Calculated properties

formula  theory  remark  hopping rate per path for step descent at 25 °C [s⁻¹]  hopping rate per path for step descent at 100 °C [s⁻¹]  hopping rate per path for step descent at 250 °C [s⁻¹]  hopping rate per path for step descent at 400 °C [s⁻¹]
isolated Mo adatom at the A step of stepped Rh(111) (square microfacet)  transition-state theory on RPBE with PBEsol's prefactor  the same calculation in r2SCAN+rVV10 missed its lab check on barriers; the adatom is metastable, as it's lower once it enters or rearranges the surface  3.2e-06  0.014  190  37000